Calculated properties

ωB97M-V/SMD//B3LYP-D4 predicts that the aqueous cleavage of the Si-O bond of Si(OSiH3)2F-OSiH3 (a cluster model of SiO2) by water (helped by H3PO4) (3 further explicit waters, etchant at 1 mol/L, associative path) (remark: this method missed its lab check) has a log10(k_Eyring/s⁻¹) per bond at 25 °C with 1 mol/L etchant of 1.9 and a log_10 of the per-bond second-order Eyring rate constant (M⁻¹ s⁻¹) at 25 °C in the dilute limit of 1.9. PBEsol on r²SCAN+rVV10 geometries predicts that a zero-bias junction of w-Al₀.₆₇Sc₀.₃₃N(0001) with Ti-terminated TiN(111) on both sides (8 cation planes thick, ordered alloy with zigzag chains of the rarer cation, rock-salt TiN strained to fit the film, abrupt single-domain model, polarized from bottom to top, with one added N atom in the layer of cation plane 5 from the bottom, one per 55 Å², neutral cell) (remark: not checked against measurements; the electrode is strained by up to 5.6%) has a ΔE_f(added N), N₂ reference at 0 K, uncorrected of 2.32 eV. PBEsol ΔSCF on r²SCAN+rVV10 geometries gives an O atom (in CH3O3S; bonded to S; accepting an H bond from O; one of 2 alike) of the adsorbed product of the step OH* + MeSO3H → O3SMe* + H2O on hydroxylated (010) face of beta-Ga₂O₃ bearing 5.8 terminal and 5.8 bridging OH groups per square nanometer (at a coverage of 0.73/nm²) (remark: its lab check passed, but had no case like this; the product may have lower forms) an O 1s core ionization energy (relative to the vacuum level of the surface with no adsorbate, calibrated using one experimental peak) of 536.93 eV and an O 1s CLS relative to the substrate component of 1.16 eV. r²SCAN with HSE06 band edges predicts that the point defect Fᵢ in tritantalum pentanitride (Ta₃N₅) [Cmcm] (remark: a lower state may be missing; the guest may have taken a host atom's site; an unsure finite-size correction) has a trap level E_t − E_v (+5/+3) of 0.68 eV and a trap depth E_c − E_t (+5/+3) of 1.59 eV. HSE06 on r²SCAN geometries predicts that an In atom (bonded to 6 O; to 5 O without the defect; 2.85 Å from the defect) at interstitial H (charge -1; as a hydroxyl; nearest metals In at 2.6 Å, Zn at 2.8 Å, In at 2.8 Å, In at 2.9 Å and In at 3.0 Å) in amorphous In-Ga-Zn oxide (In:Ga:Zn = 3:1:1) (remark: such values missed their lab check, which had only other elements; a learned potential made the glass; it may ionize in a larger cell; metals trap two of the electrons, and in HSE06 such forms are almost never as stable as charge +1; includes a lasting rearrangement of the glass) has a ¹¹⁵In quadrupolar coupling constant C_Q of -242 MHz. B3LYP-D4/C-PCM gives the first transition state in the aqueous cleavage of the Si-O bond of SiF3-OZr(OH)3 (a cluster model of a silicate of Zr) by OH⁻ (3 further explicit waters, etchant at 1 mol/L, associative path; at this point: Si-O forms and H transfer) a Si(central)–O(leaving) bond length of 1.580 Å, an unsigned wavenumber of the imaginary mode of 177 cm⁻¹, a length of the partially formed Si-O bond of 2.194 Å and a forming bond–leaving group bond angle of 85 °. HSE06 gives interstitial hydrogen near the interface between SiO₂ and Si(111) (interface 1, 0.8 Å deep in Si, 2 bonded Si neighbours when charged +1, 1 when charged -1) (remark: one site in one model; this method missed its lab check) an isotropic Si-29 hyperfine coupling constant of the atom with the largest spin density, charge state 0 of -108.9 MHz. ωB97M-V/SMD//B3LYP-D4 predicts that the first intermediate in the aqueous cleavage of the Si-N bond of Si(NH2)2(OH)-NHSiH3 (a cluster model of silicon nitride) by F⁻ (4 further explicit waters, etchant at 1 mol/L, associative path; at this point: adduct) has a Wiberg index of the scissile Si–N bond to the leaving group of 0.73, an IAO-derived charge of the silicon center of 1.78 e, an intrinsic atomic orbital (IAO) charge of the departing nitrogen of -1.18 e and a Wiberg bond index (WBI) for the new Si-F bond of 0.39. RPBE gives Ru self-diffusion along the coincidence interface of Ru(0001) with Ti-terminated TiN(111) (periodic interface cell with 16:13 surface cells, 13.9° between the lattices, TiN strain 0.3% × 0.3%) (remark: the same calculation in r2SCAN missed its lab check; an idealized interface) an E_m of the Ru vacancy along [21̄1̄0] of 2.12 eV, an E_m of the Ru vacancy along [011̄0] of 2.12 eV, an E_m^SIA along [21̄1̄0] for Ru of 1.18 eV and an E_m^SIA along [011̄0] for Ru of 1.18 eV. rev-vdW-DF2 gives Ni in place of one Ru atom 0.3 Å below the Ru(10-11) surface a height of Ni relative to the top atomic plane of the clean surface of -0.36 Å, a Ni displacement from the ideal lattice site of 0.07 Å, a shortest Ni–Ru distance of 2.59 Å, a Bader charge on Ni of -0.03 e and a max. host atom displacement of 0.05 Å. r²SCAN predicts that the C_N substitutional defect near the Al₂O₃/GaN(0001) interface (1.5 Å from the Al₂O₃/Ga-face GaN(0001) interface (interface 1), on the GaN side) (remark: one site in one model; a metastable level in HSE06; the same calculation in HSE06 missed its lab check) has an energy of the 0/-1 transition level relative to the valence-band edge of GaN of 0.40 eV. binary-encounter-Bethe (BEB) theory on G0W0 levels//ωB97X-D3(BJ) predicts that gaseous AlCl(OtBu) (name: (tert-butoxo)chloroaluminium) (remark: not checked against measurements) has an electron-impact TICS at 10 eV of 0.184 Å², an electron-impact TICS at 12 eV of 0.673 Å², an electron-impact TICS at 15 eV of 2.77 Å², an electron-impact TICS at 20 eV of 7.36 Å², an electron-impact TICS at 30 eV of 13.7 Å² and an electron-impact TICS at 50 eV of 18.7 Å².